Simulation summary

| Compound | Symmetry | Case | Method | Result |
|---|---|---|---|---|
| MgZr3O4N2 | P1 | - | HSE06 | calculated least direct gap 4.18 eV; calculated band gap with spin-orbit coupling 4.08 eV |
| NaNiO2 | P3121 | - | HSE06 | net magnetic moment 0.00 μB per atom |
| SnReCl6 | P-31c | (0001) surface | r2SCAN+rVV10 | surface energy 0.08 J/m² |
| Zr3BN5 | C2/m | - | r2SCAN | density 5.53 g/cm³; energy above competing phases 86 meV/atom; cohesive energy 6.87 eV/atom |
| Fe17ZnMg6O31N | P1 | - | r2SCAN | volume 10.6 Å³ per atom |
| SrCuN | P4/mmm | no spin | r2SCAN | density 5.17 g/cm³; cohesive energy 3.95 eV/atom; states at Fermi level 0.22 per eV per atom |
| MnS | R-3m | - | r2SCAN+rVV10 | shear modulus 11 GPa; Young's modulus 30 GPa |
| CuTiO2 | P-1 | - | r2SCAN+U | formation energy -2.24 eV per atom |